Computed values

## V6PdBe (Pm-3)
r²SCAN results
maximum magnetic moment on an individual atom: 0.57 μ_B
saturation magnetic polarisation Js: 0.00 T
magnitude of the spin polarization at the Fermi level: 0.00 %
ferromagnetic stabilization energy relative to the lowest competing magnetic order: -5 meV per magnetic atom

## InGaS2 (P2/m)
HSE06 results
calculated min. direct gap: 2.76 eV

## PbC2NH8I2Br (P1)
HSE06 results
calculated min. direct gap: 2.59 eV

## B8 MgTe
AMSET without the carriers' screening of phonons (r2SCAN's bands fitted to HSE06's, with spin-orbit coupling) results
hole mobility at 600 K (AMSET): 11 cm²/Vs
AMSET-calculated p-type power factor maximized over carrier concentration at 600 K: 9.8 μW/(cm K²)
AMSET-predicted Seebeck coefficient α at nh = 10¹⁹ cm⁻³ and T = 600 K: 386 uV/K
dimensionless figure of merit at 600 K, optimized over hole concentration, for an assumed phonon thermal conductivity: 0.38
AMSET hole mobility along the second-best axis at 600 K: 6 cm²/Vs
hole POP scattering rate at 600 K (undoped crystal): 217.9 per ps